fluorite calcium difluoride, point defect La_Ca, spin state with total moment 0 μB for defect charge -1 and 1 μB for defect charge -2 by r2SCAN meta-GGA (remark: one charge would lose its carrier to a band; such values missed their lab check) → emission width at 0 K (hole capture at charge -2) 0.54 eV
bare NiAl(110), ordered monolayer of the thiol C8H18S (R-SH → RS* + ½ H2, R = octyl), 4.33 molecules per nm², 1 per cell by BEEF-vdW on rev-vdW-DF2 geometries (remark: not checked against measurements) → reaction energy per molecule (from the uncoated surface and the gas, negative if favourable) -1.21 eV, work function of the uncoated surface 4.93 eV
Si dangling bond (backed by one Ge, one O and one Si) with added O near the interface of HfO2/SiO2 on Si0.5Ge0.5(001) strained to Si, 0.6 Å into the Si0.5Ge0.5 from interface 1, its upper (001) face against SiO2 by HSE06 hybrid DFT (remark: one site in one model; the site was built around H, so may be tight; a lower structure may be missing; the passivant also bonds to other atoms; not checked against measurements) → binding energy (positive if bound) relative to a free O atom (charge -1 before and after) 8.14 eV, binding energy (positive if bound) relative to a free O atom (Fermi level at the VBM of Si0.5Ge0.5) 7.32 eV, binding energy (positive if bound) relative to a free O atom (Fermi level at mid-gap of Si0.5Ge0.5) 7.68 eV, binding energy (positive if bound) relative to a free O atom (Fermi level at the CBM of Si0.5Ge0.5) 8.05 eV
shorted capacitor of polar (Pca21) Hf0.5Zr0.5O2 (001) on Ti-ended TiN(111) and under Ta(110), 8 cation planes thick, ordered alloy, rock-salt TiN and bcc Ta strained to fit the film, abrupt single-domain model, polarization counted from cubic fluorite, at the bottom electrode by TASK on r²SCAN+rVV10 geometries (remark: the same calculation in r2SCAN+rVV10 missed its lab check; includes any change in the interface's bonding) → change in the electron barrier on polarization switching (pointing away from the electrode minus toward it) 0.73 eV
adsorbed HfF3 on the silicon-terminated (210) surface of HfSi (indexed with b < c < a) by rev-vdW-DF2 → shortest bond from adsorbate Hf to surface Si 2.68 Å, shortest bond from adsorbate Hf to surface Hf 3.32 Å, shortest bond from adsorbate F to surface Hf 2.21 Å, longest Hf-F bond length within the adsorbate 2.05 Å
polar orthorhombic (Pca21) HfO2 with Y on 6.25% of the cation sites and P on 6.25% of the cation sites, zero external stress, random alloy modelled by one Hf28Y2P2O64 SQS by r²SCAN+rVV10 → mean static permittivity (at fixed strain) 25.8, static permittivity along the long axis a (at fixed strain) 19.7, static permittivity along b (at fixed strain) 26.0, static permittivity along the polar axis c (at fixed strain) 31.7
α-quartz silicon(IV) oxide (P3221), Ga_Si–Ga_Si, -1 charge state, S = 1/2, symmetry close to C1 by PBEsol on HSE06 geometries → net spin on all the Ga atoms -0.01 electrons, net spin on all the O atoms 1.01 electrons, net spin on all the Si atoms 0.00 electrons
4-atom Nb cluster adsorbed on Si(111) whose top Si atoms each carry one CH3, lowest-lying isomer found, unreacted with the support by HSE06+D3(BJ)//r²SCAN+rVV10 (remark: the same calculation in r2SCAN+rVV10 missed its lab check; rests on an intact structure that is metastable against reacting with the surface) → binding energy per atom against free atoms (positive if bound) 3.13 eV, energy to split into adsorbed clusters of 2 and 2 atoms 4.14 eV